DFT results

Cu₂Al₂SeSTe₂ (C2, no. 5), uniaxial strain ∥ [010]: +1.5% by r2SCAN meta-GGA (remark: doubtful) -> direction-averaged optical dielectric constant 7.607, polarization-averaged long-wavelength refractive index 2.758
NaLiZrSe₃ (C2/m, no. 12) by HLE16 -> direction-averaged optical dielectric constant 6.624, polarization-averaged long-wavelength refractive index 2.574
magnesium orthostannate (Pbam, no. 55) by r2SCAN meta-GGA -> direction-averaged optical dielectric constant 3.332, polarization-averaged long-wavelength refractive index 1.825
CsRbAuSb (P2₁/m, no. 11), keeping the CsRbAgSb lattice by r2SCAN meta-GGA (remark: doubtful) -> direction-averaged optical dielectric constant 6.399, polarization-averaged long-wavelength refractive index 2.530
Rb₂TeBr₃Cl₃ (Cm, no. 8) by r2SCAN meta-GGA -> direction-averaged optical dielectric constant 3.441, polarization-averaged long-wavelength refractive index 1.855
KRbLaYTeS₃ (Pm, no. 6) by DFT (PBEsol) -> direction-averaged optical dielectric constant 5.414, polarization-averaged long-wavelength refractive index 2.327
Sr₂TlInBr₆ (R3, no. 146) by DFT (PBEsol) -> direction-averaged optical dielectric constant 3.639, polarization-averaged long-wavelength refractive index 1.908, double refraction (ne − no) -0.033
BeHgZn₂Te₄ (I4̄, no. 82) by DFT (PBEsol) (remark: doubtful) -> direction-averaged optical dielectric constant 9.895, isotropic average of the lattice thermal conductivity tensor at 300 K 3.699 W/m·K, phonon thermal conductivity perpendicular to the c-axis at 300 K 3.974 W/m·K, lattice contribution to the c-axis thermal conductivity at 300 K 3.151 W/m·K, lattice thermal conductivity (κxx + κyy + κzz)/3 at 300 K with one isotope per element 3.767 W/m·K, polarization-averaged long-wavelength refractive index 3.146
thallium hafnium bromide (C2/m, no. 12) by DFT (PBEsol) -> direction-averaged optical dielectric constant 4.705, polarization-averaged long-wavelength refractive index 2.169
BaNbSbO6 (Cm) by r2SCAN+D3(BJ) -> direction-averaged optical dielectric constant 3.700, polarization-averaged long-wavelength refractive index 1.924
Cs₂PbBrCl₂I (Imm2, no. 44) by DFT (PBEsol) -> direction-averaged optical dielectric constant 3.633, polarization-averaged long-wavelength refractive index 1.906
Rb2SrCaAs2 (P-4m2) by DFT (PBEsol) (remark: doubtful) -> direction-averaged optical dielectric constant 6.082, polarization-averaged long-wavelength refractive index 2.466
YScO₄ (Cm, no. 8), (010) plane strained biaxially by +1% by r2SCAN+D3(BJ)-ATM -> direction-averaged optical dielectric constant 4.188, polarization-averaged long-wavelength refractive index 2.046
ordered In₀.₅Ga₀.₅S (C2/c, no. 15) by DFT (PBEsol) (remark: doubtful) -> direction-averaged optical dielectric constant 10.17, polarization-averaged long-wavelength refractive index 3.189
Fr₂LuAgI₂Br₄ (I4/mmm, no. 139) by DFT (PBEsol) -> direction-averaged optical dielectric constant 4.156, polarization-averaged long-wavelength refractive index 2.039, double refraction (ne − no) 0.102
AlIn₃O₄F₄ (P3m1, no. 156) by DFT (PBEsol) -> direction-averaged optical dielectric constant 3.252, polarization-averaged long-wavelength refractive index 1.804
As₄Te₃SeCl₄ (P1, no. 1) by r2SCAN+D3(BJ) (remark: doubtful) -> direction-averaged optical dielectric constant 9.740, polarization-averaged long-wavelength refractive index 3.121
AgLiSn2Br6 (R3) by DFT-LDA (remark: doubtful) -> direction-averaged optical dielectric constant 4.737, polarization-averaged long-wavelength refractive index 2.176, double refraction (ne − no) -0.036
LiAgInCl₃ (Imm2, no. 44) by r2SCAN meta-GGA -> direction-averaged optical dielectric constant 4.055, polarization-averaged long-wavelength refractive index 2.014
Mg₂Cd₂HgTe₅ (Imm2, no. 44) by DFT (PBEsol) (remark: doubtful) -> direction-averaged optical dielectric constant 8.111, polarization-averaged long-wavelength refractive index 2.848
KZrO₃ (C2/m, no. 12) by r2SCAN meta-GGA -> direction-averaged optical dielectric constant 3.641, polarization-averaged long-wavelength refractive index 1.908
K₄ZnSb₂ (R3̄m, no. 166), (101̄0) plane strained biaxially by -1% by DFT (PBEsol) (remark: doubtful) -> direction-averaged optical dielectric constant 5.308, polarization-averaged long-wavelength refractive index 2.304
vacancy-ordered double perovskite Cs2ZrBr6 (Fm-3m), on the lattice of Rb2ZrBr6 by DFT-LDA -> direction-averaged optical dielectric constant 3.740, polarization-averaged long-wavelength refractive index 1.934, double refraction (ne − no) 0.000
Ag4I3Br (I-42m) by DFT (PBEsol) (remark: doubtful) -> direction-averaged optical dielectric constant 5.422, polarization-averaged long-wavelength refractive index 2.329